First-principles data

Within DFT (PBEsol), Ba2SrZrAl2O9 (space group P-3m1, no. 164) is found to have a volume per atom of 12.4 Å³ per atom.
NbMn4Pb (space group F-43m, no. 216) was studied in HSE12s, where its volume per atom equals 19.9 Å³ per atom.
Within DFT (LDA), B2 NiMn (space group Pm-3m, no. 221) (+4.5% uniaxial strain along [001], other dimensions held) is found to have a D(E) averaged from about 0.2 eV below to about 0.2 eV above EF of 0.789 states/eV per atom, an average Fermi velocity of 3.283 10⁵ m/s, a near-EF spin polarization of -59.62 % and a highest spin moment of any atom of 3.424 μB.
ZrPtGa (space group P63/mmc) (+0.75% uniaxial strain along [11-20]) was studied in r²SCAN+SOC, where its computed band gap equals 0.00 eV.